| compound | symmetry | method | remark | enthalpy of mixing ΔH_mix from the P-3m1 end members ZrTaSe2Te2 and ZrNbSe2Te2 [meV per atom] |
|---|---|---|---|---|
| ordered ZrTa0.5Nb0.5Se2Te2 | C2/m | optB88-vdW | doubtful: it includes the strain energy of another functional's geometry | -0.739 |